Formula	Symmetry	Case	Theory	Remark	Result	measured
Sc₂GeTe₄	C2/m	-	r²SCAN+rVV10	-	bulk modulus 43 GPa	-
ZnAl2GeN4	I-42m	-	r²SCAN	-	energy of formation -1.0 eV/atom	-
BaAu2SnS4	C2221	-	HSE	-	least vertical distance from the electrons' band to the next, near its edge, in HSE06, up to 5 eV 0.65 eV	-
Y5Sn4	Cmce	-	r²SCAN	-	density 5.92 g/cm³; energy above competing phases -12 meV/atom; cohesive energy 4.63 eV/atom; states at Fermi level 0.39 per eV per atom	-
BaSnS₃ (barium tin sulfide)	Pnma	-	DD-r²SCANH with spin-orbit coupling	-	excess of the least direct gap over the band gap by DD-r2SCANH 0.23 eV	-
Sr₃La₄O₉ (strontium lanthanum oxide)	Cc	-	HSE	-	energy of formation -3.2 eV/atom	-
Li-Ca-Bi compound LiCaBi	Pnma	-	r²SCAN	-	density 5.45 g/cm³; energy above competing phases -80 meV/atom; cohesive energy 2.95 eV/atom	-
CaBi₂Te₄ (calcium bismuth telluride)	R3̄m	-	strained cells' stresses (r²SCAN+rVV10)	-	longitudinal modulus, as AMSET was given it 56 GPa	-
Cd2GeTe4	I-4	-	DD-RSH-CAM with spin-orbit coupling	-	calculated band gap 1.2 eV	-
Y₂CuTe (yttrium copper telluride)	Cmcm	-	r²SCAN	-	shear modulus 33 GPa; Young's modulus 84 GPa	-
CaCu2O4	I41/a	-	Boltzmann equation in r²SCAN	-	share of the lattice thermal conductivity that is tunnelling between modes at 300 K by the Boltzmann equation in r2SCAN 1.96 %; ratio of the lattice thermal conductivity in r2SCAN at 300 K in the best direction to that in the worst 1.33; lattice thermal conductivity in r2SCAN at 300 K in the worst direction 15.01 W/(m K); mean width of the phonons, as a share of their frequency, in r2SCAN at 300 K 1.0 %; mean lattice thermal conductivity at 300 K by the Boltzmann equation in r2SCAN 16.67 W/(m K)	-
MnIrCl₆ (manganese iridium chloride)	C2	-	HSE	-	calculated band gap 0.6 eV	-
AgIn₃As₂S₂	P4̄m2	-	HSE	-	complexity factor of the holes in HSE06 0.7; hole mass in HSE06, in the lightest direction 0.54 mₑ; hole mass in HSE06, in the heaviest direction 0.98 mₑ; least vertical distance from the holes' band to the next, near its edge, in HSE06 0.08 eV; assured complexity factor of the holes in HSE06 0.7; assured density-of-states mass of the holes in HSE06 0.51 mₑ	-
2H-WSe2	P63/mmc	-	optB86b-vdW	-	density 9.18 g/cm³; energy above competing phases -553 meV/atom	density 9 g/cm³ (hexagonal)
Sr₆CdHf(BO₃)₆	R3̄	-	r²SCANh	-	calculated band gap 5.8 eV	-
Mg2HgS3	Fdd2	temperature: 300	Boltzmann equation in the hybrid HSE06	-	mean lattice thermal conductivity at 300 K by the Boltzmann equation in HSE06 2.26 W/(m K); lattice thermal conductivity in its worst direction at 300 K by the Boltzmann equation in HSE06 1.99 W/(m K); ratio of the best direction's lattice thermal conductivity to the worst's at 300 K by the Boltzmann equation in HSE06 1.25; mean width of the phonons, as a share of their frequency, at 300 K by the Boltzmann equation in HSE06 2.10 %	-
Mg2ZnTe3	Cc	-	HSE	-	lattice thermal conductivity along a at 300 K by the Boltzmann equation in HSE06 11.02 W/(m K); lattice thermal conductivity along b at 300 K by the Boltzmann equation in HSE06 10.19 W/(m K); lattice thermal conductivity along c at 300 K by the Boltzmann equation in HSE06 11.13 W/(m K); free path beyond which half of the heat is carried at 300 K by the Boltzmann equation in HSE06 256.7 nm; mean lattice thermal conductivity with one isotope of each element at 300 K by the Boltzmann equation in HSE06 10.99 W/(m K); share of the heat-carrying phonons' scattering that is by four-phonon collisions at 300 K by the Boltzmann equation in HSE06 16.4 %	-
Zr4TaC4	I4/m	wavelength: 633, thickness: 10	PBEsol, for the best-conducting or the mean polarisation	above a zero of ε1 at 1.11 eV that is too damped to count	energy of the lowest plasmon for the best-conducting or the mean polarisation 19.61 eV	-
Ta-Rh-In compound TaRh₆In₅	Cmmm	-	DFT-LDA	-	shear modulus 73 GPa; Young's modulus 195 GPa	-
AlGeO₃	C2/m	carriers: electrons	PBEsol, with HSE06's band energies	-	electron mobility from full matrix elements, along the best axis 47 cm²/(V s); weighted electron mobility, the mobility times the density-of-states mass to the power 3/2 29 cm²/(V s); momentum relaxation time of electrons 18 fs; size of the Seebeck coefficient with 10¹⁸ electrons per cm³, by that model 420 μV/K; acoustic phonons' share of the electrons' resistance, to the nearest 5% 10 %; electrons' density-of-states mass on HSE06's bands 0.83 mₑ	-
quaternary Heusler MnCoNiSn	F4̄3m	-	r²SCAN	-	density 8.79 g/cm³; energy above competing phases -14 meV/atom; cohesive energy 4.18 eV/atom; states at Fermi level 0.22 per eV per atom	-
Y-Al compound Y₂Al	Pnma	-	r²SCAN	-	net moment 0.0 μB/atom	-
YInO3	R-3	-	r²SCAN	-	density 6.13 g/cm³; energy above competing phases 53 meV/atom; cohesive energy 5.82 eV/atom	-
tetragonal double perovskite Sr₂GaSbO₆	-	-	r²SCANh	-	volume 12 Å³/atom	-